formula & symmetry & theory & result \\
\hline
Pd8BiP2 & C2/m, No. 12 & r2SCAN meta-GGA & states at the Fermi level per eV per atom of its element (Pd 4d) 0.27; states at the Fermi level per eV per atom of its element (Bi 6s) 0.079; states at the Fermi level per eV per atom of its element (Bi 6p) 0.53; states at the Fermi level per eV per atom of its element (P 3p) 0.38 \\
SrIrB & Cmce, No. 64 & r2SCAN meta-GGA & states at the Fermi level per eV per atom of its element (Sr 4d) 0.17; states at the Fermi level per eV per atom of its element (Ir 5d) 0.21; states at the Fermi level per eV per atom of its element (B 2p) 0.28 \\
Sr2Pd3Sn & R-3m, No. 166 & r2SCAN meta-GGA & states at the Fermi level per eV per atom of its element (Sr 4d) 0.38; states at the Fermi level per eV per atom of its element (Pd 4d) 0.20; states at the Fermi level per eV per atom of its element (Sn 5s) 0.11; states at the Fermi level per eV per atom of its element (Sn 5p) 0.29 \\
HfZn5 & Cmmm, No. 65 & r2SCAN meta-GGA & states at the Fermi level per eV per atom of its element (Hf 5d) 1.08; states at the Fermi level per eV per atom of its element (Zn 3d) 0.011 \\
Ag2Al5 & R-3m & r2SCAN meta-GGA & states at the Fermi level per eV per atom of its element (Ag 4d) 0.065; states at the Fermi level per eV per atom of its element (Al 3p) 0.26 \\
PtZnGa2 & Cmcm, No. 63 & r2SCAN meta-GGA & states at the Fermi level per eV per atom of its element (Pt 5d) 0.15; states at the Fermi level per eV per atom of its element (Zn 3d) 0.009; states at the Fermi level per eV per atom of its element (Ga 4s) 0.045; states at the Fermi level per eV per atom of its element (Ga 4p) 0.30 \\
Y2Au2In3 & C2/m & r2SCAN meta-GGA & states at the Fermi level per eV per atom of its element (Y 4d) 0.66; states at the Fermi level per eV per atom of its element (Au 5d) 0.082; states at the Fermi level per eV per atom of its element (In 5s) 0.049; states at the Fermi level per eV per atom of its element (In 5p) 0.33 \\
Ni9In2Sb & P4/mmm, No. 123 & r2SCAN meta-GGA & states at the Fermi level per eV per atom of its element (Ni 3d) 0.67; states at the Fermi level per eV per atom of its element (In 5s) 0.069; states at the Fermi level per eV per atom of its element (In 5p) 0.099; states at the Fermi level per eV per atom of its element (Sb 5s) 0.010; states at the Fermi level per eV per atom of its element (Sb 5p) 0.12 \\
rhombohedral elemental phosphorus & - & r2SCAN+rVV10 & states at the Fermi level per eV per atom of its element (P 3p) 0.095 \\
TmMnGe & Pnma, No. 62 & r2SCAN meta-GGA & states at the Fermi level per eV per atom of its element (Tm 5d) 0.71; states at the Fermi level per eV per atom of its element (Mn 3d) 0.66; states at the Fermi level per eV per atom of its element (Ge 4s) 0.010; states at the Fermi level per eV per atom of its element (Ge 4p) 0.13 \\
Mn3Pd4Cu & Fmmm, No. 69 & r2SCAN meta-GGA & states at the Fermi level per eV per atom of its element (Mn 3d) 0.15; states at the Fermi level per eV per atom of its element (Pd 4d) 0.076; states at the Fermi level per eV per atom of its element (Cu 3d) 0.10 \\
TiNbSnC & P-3m1, No. 164 & r2SCAN meta-GGA & states at the Fermi level per eV per atom of its element (Ti 3d) 0.71; states at the Fermi level per eV per atom of its element (Nb 4d) 0.68; states at the Fermi level per eV per atom of its element (Sn 5s) 0.043; states at the Fermi level per eV per atom of its element (Sn 5p) 0.21; states at the Fermi level per eV per atom of its element (C 2p) 0.079 \\
YIr2Si & I4_1/amd, No. 141 & r2SCAN meta-GGA & states at the Fermi level per eV per atom of its element (Y 4d) 0.30; states at the Fermi level per eV per atom of its element (Ir 5d) 0.30; states at the Fermi level per eV per atom of its element (Si 3p) 0.17 \\
VNi6Cu2 & P-62m & r2SCAN meta-GGA & states at the Fermi level per eV per atom of its element (V 3d) 0.69; states at the Fermi level per eV per atom of its element (Ni 3d) 0.70; states at the Fermi level per eV per atom of its element (Cu 3d) 0.15 \\
CaMg2Zn10 & Fmmm, No. 69 & r2SCAN meta-GGA & states at the Fermi level per eV per atom of its element (Ca 3d) 0.73; states at the Fermi level per eV per atom of its element (Zn 3d) 0.006 \\
PtCuZn & Imm2, No. 44 & r2SCAN meta-GGA & states at the Fermi level per eV per atom of its element (Pt 5d) 0.22; states at the Fermi level per eV per atom of its element (Cu 3d) 0.11; states at the Fermi level per eV per atom of its element (Zn 3d) 0.010 \\
YNi4As2 & P4_2/mnm, No. 136 & r2SCAN meta-GGA & states at the Fermi level per eV per atom of its element (Y 4d) 0.53; states at the Fermi level per eV per atom of its element (Ni 3d) 0.90; states at the Fermi level per eV per atom of its element (As 4s) 0.022; states at the Fermi level per eV per atom of its element (As 4p) 0.38 \\
V4CN & P2_1/c, No. 14 & r2SCAN meta-GGA & states at the Fermi level per eV per atom of its element (V 3d) 0.76; states at the Fermi level per eV per atom of its element (C 2p) 0.035; states at the Fermi level per eV per atom of its element (N 2p) 0.033 \\
Pt3CuZn4 & I4/mmm & r2SCAN meta-GGA & states at the Fermi level per eV per atom of its element (Pt 5d) 0.16; states at the Fermi level per eV per atom of its element (Cu 3d) 0.092; states at the Fermi level per eV per atom of its element (Zn 3d) 0.008 \\
YCo4Si2 & P42/mnm & r2SCAN meta-GGA & states at the Fermi level per eV per atom of its element (Y 4d) 0.42; states at the Fermi level per eV per atom of its element (Co 3d) 0.87; states at the Fermi level per eV per atom of its element (Si 3p) 0.28 \\
CaPt2In5 & Immm, No. 71 & r2SCAN meta-GGA & states at the Fermi level per eV per atom of its element (Ca 3d) 0.20; states at the Fermi level per eV per atom of its element (Pt 5d) 0.18; states at the Fermi level per eV per atom of its element (In 5s) 0.047; states at the Fermi level per eV per atom of its element (In 5p) 0.26 \\
La2Pt4AuAl3 & P-4m2 & r2SCAN meta-GGA & states at the Fermi level per eV per atom of its element (La 5d) 0.56; states at the Fermi level per eV per atom of its element (La 4f) 0.081; states at the Fermi level per eV per atom of its element (Pt 5d) 0.20; states at the Fermi level per eV per atom of its element (Au 5d) 0.072; states at the Fermi level per eV per atom of its element (Al 3p) 0.40 \\
Sc3Ni4As4 & Immm, No. 71 & r2SCAN meta-GGA & states at the Fermi level per eV per atom of its element (Sc 3d) 0.35; states at the Fermi level per eV per atom of its element (Ni 3d) 0.48; states at the Fermi level per eV per atom of its element (As 4s) 0.019; states at the Fermi level per eV per atom of its element (As 4p) 0.19 \\
Ba2Sr3LaTe6 & C2/m, No. 12 & r2SCAN+rVV10 & states at the Fermi level per eV per atom of its element (Ba 5d) 0.33; states at the Fermi level per eV per atom of its element (Sr 4d) 0.27; states at the Fermi level per eV per atom of its element (La 5d) 1.17; states at the Fermi level per eV per atom of its element (La 4f) 0.16; states at the Fermi level per eV per atom of its element (Te 5s) 0.001; states at the Fermi level per eV per atom of its element (Te 5p) 0.031 \\
Co2Pt & C2/m, No. 12 & r2SCAN meta-GGA & states at the Fermi level per eV per atom of its element (Co 3d) 0.89; states at the Fermi level per eV per atom of its element (Pt 5d) 0.39 \\
La2Ga3Si & P-6m2, No. 187 & r2SCAN meta-GGA & states at the Fermi level per eV per atom of its element (La 5d) 0.69; states at the Fermi level per eV per atom of its element (La 4f) 0.063; states at the Fermi level per eV per atom of its element (Ga 4s) 0.014; states at the Fermi level per eV per atom of its element (Ga 4p) 0.14; states at the Fermi level per eV per atom of its element (Si 3p) 0.16 \\
Y4NiSe3 & Cmmm & r2SCAN meta-GGA & states at the Fermi level per eV per atom of its element (Y 4d) 0.73; states at the Fermi level per eV per atom of its element (Ni 3d) 0.37; states at the Fermi level per eV per atom of its element (Se 4p) 0.061 \\
Ca3YIn4 & P4/mmm, No. 123 & r2SCAN meta-GGA & states at the Fermi level per eV per atom of its element (Ca 3d) 0.30; states at the Fermi level per eV per atom of its element (Y 4d) 0.94; states at the Fermi level per eV per atom of its element (In 5s) 0.041; states at the Fermi level per eV per atom of its element (In 5p) 0.39 \\
Hf3Zr4P8 & C2/m, No. 12 & r2SCAN meta-GGA & states at the Fermi level per eV per atom of its element (Hf 5d) 0.49; states at the Fermi level per eV per atom of its element (Zr 4d) 0.64; states at the Fermi level per eV per atom of its element (P 3p) 0.12 \\
CoPt3 & Pmm2, No. 25 & r2SCAN meta-GGA & states at the Fermi level per eV per atom of its element (Co 3d) 1.30; states at the Fermi level per eV per atom of its element (Pt 5d) 0.86 \\
BaRhGa & P213 & r2SCAN meta-GGA & states at the Fermi level per eV per atom of its element (Ba 5d) 0.41; states at the Fermi level per eV per atom of its element (Rh 4d) 0.42; states at the Fermi level per eV per atom of its element (Ga 4s) 0.063; states at the Fermi level per eV per atom of its element (Ga 4p) 0.65 \\
Fe2Pt8Ag & C2/m, No. 12 & r2SCAN meta-GGA & states at the Fermi level per eV per atom of its element (Fe 3d) 0.63; states at the Fermi level per eV per atom of its element (Pt 5d) 0.60; states at the Fermi level per eV per atom of its element (Ag 4d) 0.13 \\